Computed values

Pd3S2 [R32], (10-11) surface, 4.4 Å film by DFT-r2SCAN -> work function 4.90 eV
L21 TiFe2Ga, (110) surface, 4.1 Å film by DFT-r2SCAN -> work function 4.07 eV
Mg5Pt3 [I4/mcm], (101) surface, 4.7 Å film by N12 -> work function 3.47 eV
TiMoAl4, (001) film, about 12 Å thick ({001} on the underlying tetragonal axes), with Nb for the outermost Ti by DFT-PBEsol -> work function 4.16 eV
HfNb6Mo2, slab model of the (001) surface, about 9 Å thick (on the ordered crystal's own axes), with V for the outermost Nb by DFT-HSE06 -> work function 3.66 eV
Ti2W2CN [I-4m2], (100) surface, 8.4 Å film by DFT-HSE06 -> work function 3.89 eV
VFe2Pt3, (110) film, about 8 Å thick ({110} on the underlying tetragonal axes) by DFT-r2SCAN (remark: doubtful) -> work function 4.86 eV
Hf5In3, slab model of the (110) surface, about 11 Å thick ({100} on the underlying cubic axes), with Sn for the outermost In by WC -> work function 3.67 eV
CuZnOS [P3m1], (11-20) surface, 10.0 Å film by vdW-DF2 -> work function 5.98 eV
Mg5Y [R32], (10-10) surface, 9.6 Å film by DFT-PBEsol -> work function 3.32 eV
half-Heusler ZrRuSb, (110) surface, 19.9 Å film by HISS -> work function 3.92 eV
HfTi2C2N [I4mm], (110) surface, 4.4 Å film by r2SCAN+SOC -> work function 3.02 eV
MnRuNiAl [F-43m], (110) surface, 4.1 Å film by DFT-r2SCAN -> work function 4.56 eV
Au5In2Sb2 [P-3m1], (11-20) surface, 8.2 Å film by DFT-r2SCAN -> work function 4.32 eV
Ba3Pd7In2, (100) film, about 14 Å thick (on the ordered crystal's own axes), with Ga for the outermost In by v2-sregTM (remark: doubtful: a label or description may not fit the structure that was computed) -> work function 3.38 eV
ScGeO, slab model of the (100) surface, about 7 Å thick (on the ordered crystal's own axes) by DFT-HSE06 -> work function 3.99 eV
Ti3Ir [Immm], (010) surface, 8.8 Å film by DFT-HSE06 -> work function 4.52 eV
NbWS2Te2, Se_S defect (next to 2 Nb and 1 W) in a sheet, 1 in 12 by BEEF-vdW (remark: doubtful: the cells may differ in a second way, such as a distortion that only some of them made, so their differences needn't come from the stated change) -> work function 5.16 eV
CaScSe2 [P4/nmm], (100) surface, 4.0 Å film by DFT-PBEsol -> work function 2.70 eV
Mo4GaGeC2 [P-6m2], (11-20) surface, 6.2 Å film by HISS -> work function 4.09 eV
NbMo [P4/nmm], (100) surface, 4.5 Å film by vdW-DF3-opt2 -> work function 4.59 eV
Zr4CuSe4S4 [F-43m], (001) surface, 5.2 Å film by DFT-HSE06 (remark: doubtful) -> work function 3.99 eV
FeCo2 [P-3m1], (10-10) surface, 10.2 Å film by DFT-HSE06 -> work function 4.00 eV
Ni3Bi2Te2, slab model of the (001) surface, about 12 Å thick (on the ordered crystal's own axes), with As for the outermost Bi by DFT-HSE06 -> work function 4.92 eV